intermetallic Pd2AgCu (space group Fm-3m) by DFT-PBEsol -> density 11.08 g/cc, average nearest-neighbour interatomic distance 2.654 Å, a-axis lattice constant 6.130 Å, ⟨d_NN⟩ (Pd site, 8-fold coordination) 2.654 Å
GaB4N5 (space group R3m) by GFN1-xTB (tight binding) -> conduction-band effective mass 2.86 m_0
PbMgSSe (space group R3m), at 4 GPa by DFT-PBE -> ΔV/V_0 -8.392 %
TiLaO2Se (space group P4/mmm) by MACE-MPA-0 (machine-learned potential) -> B_0 136 GPa
Zn4S3Se (space group P3m1) by PBE+D3 -> conduction-band effective mass 0.16 m_0
intermetallic Hf4Nb (space group P-3m1) by PET-OMat-S (machine-learned potential) (remark: without LO-TO splitting) -> highest Γ-point phonon frequency 186 1/cm
Cd2AsCl (space group P3m1) by PET-OMAD-S+D3(BJ) (machine-learned potential) -> softest optical mode frequency at q = 0 (negative if unstable) 25.30 1/cm
YAlN2 (space group R-3m) by WC -> directional harmonic mean hole mass ⟨1/m_h*⟩⁻¹ 0.447 m_0
Pd4GeSi (space group P-6m2) by PET-OMat-S (machine-learned potential) -> elastic stiffness constant C11 199.4 GPa, elastic stiffness constant C12 217.9 GPa, elastic stiffness constant C13 120.6 GPa, elastic stiffness constant C33 176.4 GPa, elastic stiffness constant C44 45.10 GPa
MgGeO3 (space group R32), (11-20) biaxial strain, ε = -0.8% by DFT-PBE -> conduction-band effective mass 0.30 m_0
calcium barium titanium oxide CaBaTi2O6 (space group Pmm2) by DFT-PBEsol -> formation energy -3.22 eV atom⁻¹
potassium antimonide K4Sb3 (space group Cmcm) by DFT-PBE -> formation energy -0.43 eV atom⁻¹
TaRuS4 (space group P21/c), at 15 GPa by DFT-r2SCAN -> a-axis lattice constant 5.799 Å, unit-cell edge length b 5.626 Å, lattice parameter c 5.683 Å, density 7.349 g/cc, average nearest-neighbour interatomic distance 2.318 Å, shortest Ta–X distance (X in the first shell) 2.376 Å
Al5B2P7 (space group Imm2), -1.5% biaxial strain in the (001) plane by mBJ -> theoretical band gap E_g 1.58 eV
CoIr2Si6 (space group I4/mmm) by DFT-PBEsol -> volume 14.3 Å³/atom
AlB3Sb4 (space group P-43m), +6.75% shear strain between [001] and [110] by DFT-r2SCAN -> average nearest-neighbour interatomic distance 2.335 Å, shortest B–X distance (X in the first shell) 2.296 Å, d_max from B to its first coordination shell 2.402 Å